Zr2AuP [R-3m, #166]
functional: r²SCAN
product of resistivity and electron mean free path along the least favourable axis: 24.5 ×10⁻¹⁶ Ω m²

MgCuIn3 [P21/c, #14]
functional: r²SCAN
product of resistivity and electron mean free path along the least favourable axis: 15.5 ×10⁻¹⁶ Ω m²

Zr3NiSb7 [Pnma, #62]
functional: r²SCAN
product of resistivity and electron mean free path along the least favourable axis: 208 ×10⁻¹⁶ Ω m²

Ni5GeAs2 [Immm]
functional: r²SCAN
product of resistivity and electron mean free path along the least favourable axis: 16.2 ×10⁻¹⁶ Ω m²

Ca2AgIn5 [I4/mmm, #139]
functional: r²SCAN
product of resistivity and electron mean free path along the least favourable axis: 14.2 ×10⁻¹⁶ Ω m²

Zr9Ni2P4 [P4/mbm, #127]
functional: r²SCAN
product of resistivity and electron mean free path along the least favourable axis: 29.2 ×10⁻¹⁶ Ω m²

Yb5Si4 [Pnma]
functional: r²SCAN
product of resistivity and electron mean free path along the least favourable axis: 103 ×10⁻¹⁶ Ω m²
spin polarization P of the electric current: -68 %

Ra2CaPaO6 [C2/m]
functional: r²SCAN
product of resistivity and electron mean free path along the least favourable axis: 52.1 ×10⁻¹⁶ Ω m²
spin polarization P of the electric current: -100 %